1. SnMgAg2Se4 (I-4): r2SCAN+rVV10 bulk over shear modulus 4.31, longitudinal sound speed 3.59 km/s, transverse sound speed 1.51 km/s, mean sound speed 1.71 km/s, Debye temperature 170 K, minimum lattice thermal conductivity 0.41 W/(m K)